DFT results

Mg6GaSb [Pmm2] by PBE+D4 → mean density of states in a window of roughly ±0.4 eV centred on EF 0.436 states/eV per atom
Pt3Ni4Ge3Si [P3m1], Sb replacing Ge (Sb_Ge) (next to 3 Ni and 3 Pt), 11.1% Sb-doped by DFT (PBEsol) → mean density of states in a window of roughly ±0.4 eV centred on EF 0.379 states/eV per atom
SnPt2Se6 [R-3] by DFT (r2SCAN) → mean density of states in a window of roughly ±0.4 eV centred on EF 0.129 states/eV per atom
Cs4Au7Sn2 [R-3m], Al substituting for Sn, 1 in 4 by DFT (PBEsol) → mean density of states in a window of roughly ±0.4 eV centred on EF 0.243 states/eV per atom